First-principles data

Crystal	System	Method	Remark	Preferred charge state with EF at the top of the valence band of orthorhombic Hf₀.₅Zr₀.₅O₂ [e]	Lowest-energy charge state with the Fermi level at the conduction-band minimum of orthorhombic Hf₀.₅Zr₀.₅O₂ [e]
near-interface H interstitial in the o-Hf₀.₅Zr₀.₅O₂(100)/a-Al₂O₃ stack	z = 0.1 Å into a-Al₂O₃ (z = 0 at interface 1), nearest bonded atoms 1 O at q = +1 and 2 Al at q = -1	TASK	one site in one model; shallow levels aren't counted; its depth differs with its charge	1	-1